According to LAK on r2SCAN geometries, F-doped rutile GeO₂ (P42/mnm) with 1.04% of the O sites substituted (7.5×10²⁰ cm⁻³) (periodic neutral impurities, r2SCAN lattice of the undoped host, spin-orbit coupling neglected) (remark: not checked against measurements) has a free electrons per dopant of 1.
At the PBE0-D3(BJ)//ωB97X-D3(BJ) level, the gas-phase dissociative ionization e⁻ + MnCp(CO)2(CNMe) → Mn(CO)2(CNMe) + Cp⁺ + 2 e⁻ (CNMe: methyl isocyanide) (remark: the double hybrid and the other functionals disagree) shows a thermochemical onset at 0 K of 12.46 eV.
At the B2GP-PLYP-D3(BJ)//ωB97X-D3(BJ) level, the gas-phase ion-pair formation e⁻ + W(CO)4(py) → W(CO)3(py)⁻ + CO⁺ + e⁻ (py: pyridine) (remark: not checked against measurements) shows a thermochemical onset at 0 K of 14.27 eV.
At the PBE0-D3(BJ)/SMD//B3LYP-D4 level, the reaction Si(CH₃)(NH₂)₂-NHSiH₃ + HF + H₃PO₄ (aq, Si-N cleavage, SiCN cluster model) (3 more waters included explicitly, 1 mol dm⁻³ etchant with its components already associated, proceeds associatively, not by the lowest path found) (remark: this method missed its lab check; ωB97M-V's Si-N barriers are far below those from measured etch rates) shows an effective activation Gibbs energy at 25 °C (maximum rise above the lowest preceding minimum, reactants included) of 48.6 kJ mol⁻¹.